DFT results

1. I4/mcm Mo5Si3(100) on Fm-3m ThGe(100): r2SCAN+rVV10 W_sep 3.16 J m-2, shortest interatomic distance across the interface 2.48 Å, work function of the film minus that of the substrate 0.42 eV